Simulation summary

r2SCAN meta-GGA run on InGaZnO₄ in the amorphous phase, O atom (bonded to 1 In, 1 Ga and 2 Zn; 2.85 Å from the defect) at an O vacancy (charge 0; the missing O was bonded to 2 Ga and 1 Zn; nearest metals Ga at 1.4 Å, Ga at 1.5 Å, Zn at 2.8 Å, In at 2.9 Å and In at 3.4 Å) (remark: not checked against measurements; a learned potential made the glass; includes a lasting rearrangement of the glass; with the core hole its sign may differ) finished: initial-state O 1s binding-energy shift (relative to its element's mean in the defect-free film) = 0.17 eV, initial-state O 1s binding-energy shift (relative to the same atom without the defect) = -0.29 eV